Q: What does transition-state theory on r2SCAN+rVV10 give for the reaction [C5H7O2]* + MoF6 → F* + [C5H7O2]MoF5* at a full inhibitor layer of acetylacetone (enol) (bound by Hacac → C5H7O2* + ½ H2; 2.7 per nm²) on bare W(110) (1.48 nm² cell, gas at 10 Pa) (remark: not checked against measurements; each molecule is taken to wait as the bound ion; from a constrained structure, not a true saddle; its electronic state is in doubt; the adsorbed precursor is ionized, so this holds only at about one per cell; the product can fall back, so it assumes a further step that takes 1 s; with estimated vibrations)?
A: The log10(net TOF / s⁻¹) at 250 °C, without competing reactions is -8.3, the log10(net TOF / s⁻¹) at 400 °C, without competing reactions is -8.3 and the log10(net TOF / s⁻¹) at 550 °C, without competing reactions is -9.1.

Q: What does transition-state theory on optB88-vdW//r2SCAN+rVV10 give for the reaction O-H* + HfCl4 → O-HfCl3* + HCl at a full inhibitor layer of dichlorodimethylsilane (bound by SiMe2Cl2 + H* → SiC2H6Cl* + HCl; 2.8 per nm²), less one molecule per cell, on a-SiO2 with a surface OH coverage of 4.1 per nm² (1.45 nm² slab cell, gas phase at 10 Pa) (remark: not checked against measurements; one patch of a glass that a learned potential made; the slab has a lower form; with estimated vibrations)?
A: The log10(net TOF / s⁻¹) at 150 °C, without competing reactions is 3.3, the log10(net TOF / s⁻¹) at 250 °C, without competing reactions is 2.5 and the log10(net TOF / s⁻¹) at 350 °C, without competing reactions is 2.1.

Q: What does transition-state theory on rev-vdW-DF2//r2SCAN+rVV10 give for the reaction Ru(dmbd)(CO)3 → C9H9O3Ru* + H* (by C-H scission; Ru(dmbd)(CO)3 = tricarbonyl(2,3-dimethylbutadiene)ruthenium) at a full inhibitor layer of butanal (bound by butanal → C4H7O* + ½ H2; 3.8 per nm²) on bare Ru(0001) slab (1.57 nm² slab cell, gas phase at 10 Pa) (remark: not checked against measurements; a product has no bond to the surface, and might desorb; an unconfirmed saddle; assumes that the H is carried off; the inhibitors move aside, over an unknown barrier; with estimated vibrations)?
A: The log10(net TOF / s⁻¹) at 150 °C, without competing reactions is -16.2, the log10(net TOF / s⁻¹) at 250 °C, without competing reactions is -13.7 and the log10(net TOF / s⁻¹) at 350 °C, without competing reactions is -11.9.

Q: What does transition-state theory on r2SCAN+rVV10 give for the reaction Hf(NEtMe)4 → C12H31HfN4* + H* (by C-H scission; Hf(NEtMe)4 = tetrakis(ethylmethylamido)hafnium) on bare Cu(111) slab (1.48 nm² slab cell, gas phase at 10 Pa) (remark: this method missed its lab check on sticking probabilities; assumes that the H is carried off; with estimated vibrations)?
A: The log10(net TOF / s⁻¹) at 150 °C, without competing reactions is 4.1, the log10(net TOF / s⁻¹) at 250 °C, without competing reactions is 4.1, the log10(net TOF / s⁻¹) at 350 °C, without competing reactions is 4.0 and the log10(net TOF / s⁻¹) at 450 °C, without competing reactions is 4.0.